Calculated properties

HSE06 on r²SCAN geometries gives an O atom (bonded to 1 In and 3 Zn; 3.10 Å from the defect) at interstitial H (charge -1; as H on metal; nearest metals Zn at 1.6 Å, Zn at 1.8 Å, In at 2.7 Å, In at 2.7 Å and Zn at 3.2 Å) in InGaZnO4 with an amorphous structure (remark: such values missed their lab check; a learned potential made the glass; usually not the lowest form at this charge; includes a lasting rearrangement of the glass) a C_Q (e²qQ/h) of ¹⁷O of 1.40 MHz.
r²SCAN gives Ag segregant at the Σ11 (113)[1-10] STGB in fcc Cu (on a Cu site at a distance of 1.2 Å from the grain boundary plane, 1 solute atom per 0.85 nm² of boundary) (remark: this method missed its lab check) a segregation energy relative to a substitutional site in bulk Cu (negative = favorable segregation) of -0.13 eV.
PBEsol on HSE06 geometries gives C on O's site next to Si on Hf's site in monoclinic HfO2 (space group P21/c) (charge +1, spin 1/2, on the O site with 4 Hf at a mean 2.20 Å, about C1 symmetry, nucleus: Si with 3 O at 1.64 to 1.67 Å and 1 C at 1.85 Å, part of the defect, 1.85 Å from the atom with the most spin) (remark: this charge is never the stable one) an atomic spin population (Voronoi partitioning) of 0.027 electrons.
PBE0-D3(BJ)//ωB97X-D3(BJ) gives gaseous ReOBr (name: bromooxorhenium) (remark: the singlet is spin-contaminated, so the true gap is probably about twice this) a relative electronic energy of the singlet (triplet = 0) of 0.35 eV.
transition-state theory on RPBE//r²SCAN+rVV10 gives the etch step (*Si)GeHF2 → *SiF + GeHF(g) (GeHF leaving) on Si(111), with one H on each top Si atom (1.15 nm² cell) (remark: r2SCAN+rVV10 missed its lab check on barriers) a log10(k [s⁻¹]) of the activated step at 25 °C of -7.2, a log10(k [s⁻¹]) of the activated step at 250 °C of 1.4 and a log10(k [s⁻¹]) of the activated step at 600 °C of 6.1.
r²SCAN+rVV10 predicts that the reaction CoCp(CO)2 → C7H4CoO2* + H* (by C-H scission; CoCp(CO)2 = dicarbonyl(cyclopentadienyl)cobalt) at a full inhibitor layer of butanethiol (bound by BuSH → C4H9S* + ½ H2; 5.7 per nm²) on clean (0001) surface of ruthenium (A = 1.57 nm² per cell) (remark: an unconfirmed saddle; the inhibitors move aside, over an unknown barrier) has a C–H distance between the reacting atoms in the transition state of 1.48 angstrom, a H–Ru distance between the reacting atoms in the transition state of 1.69 angstrom and a C–Ru distance between the reacting atoms in the transition state of 2.16 angstrom.
GGA-PBEsol predicts that a substrate-free layer, 1.11 nm thick, parallel to the (110) plane of cubic Pt (platinum) (space group Fm-3m) (number of atomic layers N = 8) (remark: not checked against measurements) has an energy ΔE above the bulk crystalline phase (T = 0 K) of 0.390 eV per atom and an effective surface energy γ_eff at 0 K (excess energy per nominal area) of 2.30 J/m2.
r²SCAN gives indium-doped SiGe (F-43m) with a dopant concentration of 2.2×10²⁰ atoms/cm³ (0.926% of the silicon replaced) (ordered alloy supercell, periodic charge-neutral doping, pristine r2SCAN lattice constants) (remark: not checked against measurements) a SOC-induced change in E_VBM − EF (undoped host, rigid-band approximation, same hole concentration) of 0.051 eV.